DFT results

Mg2AuGa2 (C2/m) was studied in r2SCAN, where its shortest Ga–Ga distance equals 2.51 angstrom, its Au–Ga nearest-neighbor distance equals 2.59 angstrom, its Mg–Ga nearest-neighbor distance equals 2.73 angstrom and its Mg–Au nearest-neighbor distance equals 2.79 angstrom. GaCrMn2 (P4/mmm) was studied in r2SCAN, where its Mn–Cr nearest-neighbor distance equals 2.65 angstrom and its Mn–Ga nearest-neighbor distance equals 2.68 angstrom. WCo2Sr3O9 (C2/m) was studied in r2SCAN+U, where its Co–O nearest-neighbor distance equals 1.88 angstrom, its W–O nearest-neighbor distance equals 1.90 angstrom and its Sr–O nearest-neighbor distance equals 2.57 angstrom. InHf4C3 (P63/mmc) was studied in r2SCAN, where its Hf–C nearest-neighbor distance equals 2.22 angstrom and its Hf–In nearest-neighbor distance equals 3.14 angstrom. Within r2SCAN, Al5Zn3La2 (Ibam) is found to have a Zn–Al nearest-neighbor distance of 2.50 angstrom and a La–Zn nearest-neighbor distance of 3.27 angstrom. TaBa2OS3 (Immm) was studied in r2SCAN, where its Ta–O nearest-neighbor distance equals 2.02 angstrom, its Ta–S nearest-neighbor distance equals 2.45 angstrom and its Ba–S nearest-neighbor distance equals 3.12 angstrom. MgZrPd6 (P4/mmm) was studied in r2SCAN, where its Mg–Pd nearest-neighbor distance equals 2.80 angstrom, its shortest Pd–Pd distance equals 2.80 angstrom and its Zr–Pd nearest-neighbor distance equals 2.80 angstrom. In6PtLa (P4/mmm) was studied in r2SCAN, where its shortest In–In distance equals 2.70 angstrom, its Pt–In nearest-neighbor distance equals 2.79 angstrom and its La–In nearest-neighbor distance equals 3.58 angstrom. RhPdSn2 (Pmc21) was studied in r2SCAN, where its Rh–Sn nearest-neighbor distance equals 2.64 angstrom and its Pd–Sn nearest-neighbor distance equals 2.65 angstrom. Within r2SCAN+U, Ni(NO3)3 (Ima2) is found to have a N–O nearest-neighbor distance of 1.20 angstrom and a Ni–O nearest-neighbor distance of 1.98 angstrom. Within r2SCAN, YAg6Al6 (Immm) is found to have an Ag–Al nearest-neighbor distance of 2.67 angstrom, a shortest Al–Al distance of 2.68 angstrom and an Y–Ag nearest-neighbor distance of 3.06 angstrom. Within r2SCAN, Hf10NiSnSb4 (I422) is found to have a shortest Hf–Hf distance of 2.77 angstrom, a Ni–Sn nearest-neighbor distance of 2.77 angstrom, a Hf–Ni nearest-neighbor distance of 2.85 angstrom and a Hf–Sb nearest-neighbor distance of 2.90 angstrom. SrAu9Sn2 (R-3m) was studied in r2SCAN, where its shortest Au–Au distance equals 2.80 angstrom, its Au–Sn nearest-neighbor distance equals 2.98 angstrom and its Sr–Au nearest-neighbor distance equals 3.28 angstrom. TiMnAs2 (P-3m1) was studied in r2SCAN, where its Mn–As nearest-neighbor distance equals 2.58 angstrom and its Ti–As nearest-neighbor distance equals 2.61 angstrom. Co2HfB2 (I4/mmm) was studied in r2SCAN, where its shortest B–B distance equals 1.97 angstrom, its Co–B nearest-neighbor distance equals 2.06 angstrom and its Hf–B nearest-neighbor distance equals 2.62 angstrom. VHP2O7 (P21) was studied in r2SCAN+U, where its H–O nearest-neighbor distance equals 0.99 angstrom, its P–O nearest-neighbor distance equals 1.50 angstrom and its V–O nearest-neighbor distance equals 1.91 angstrom. Mo2VInO8 (P-3m1) was studied in r2SCAN+U, where its Mo–O nearest-neighbor distance equals 1.72 angstrom, its V–O nearest-neighbor distance equals 1.99 angstrom and its In–O nearest-neighbor distance equals 2.92 angstrom. Within r2SCAN+rVV10, Cs3GeAsSe5 (P21/c) is found to have a Ge–Se nearest-neighbor distance of 2.30 angstrom, an As–Se nearest-neighbor distance of 2.31 angstrom and a Cs–Se nearest-neighbor distance of 3.55 angstrom. CoTaP2 (Pnma) was studied in r2SCAN, where its Co–P nearest-neighbor distance equals 2.21 angstrom and its Ta–P nearest-neighbor distance equals 2.51 angstrom. Pt3Co2V3 (Pmmm) was studied in r2SCAN, where its V–Pt nearest-neighbor distance equals 2.62 angstrom, its shortest V–V distance equals 2.62 angstrom and its Co–Pt nearest-neighbor distance equals 2.65 angstrom. Sc3CI5 (P-1) was studied in r2SCAN+rVV10, where its shortest C–C distance equals 1.41 angstrom, its Sc–C nearest-neighbor distance equals 2.05 angstrom and its Sc–I nearest-neighbor distance equals 2.84 angstrom. ordered In0.25Ga0.5Al0.25 (P4/mmm) was studied in r2SCAN, where its Ga–Al nearest-neighbor distance equals 2.83 angstrom and its shortest In–In distance equals 3.03 angstrom. PaPtMnO6 (C2/c) was studied in r2SCAN, where its Mn–O nearest-neighbor distance equals 1.94 angstrom, its Pt–O nearest-neighbor distance equals 2.02 angstrom and its Pa–O nearest-neighbor distance equals 2.11 angstrom. Within r2SCAN+rVV10, AgCe2KSe4 (Cmcm) is found to have an Ag–Se nearest-neighbor distance of 2.62 angstrom, a Ce–Se nearest-neighbor distance of 2.97 angstrom and a K–Se nearest-neighbor distance of 3.25 angstrom.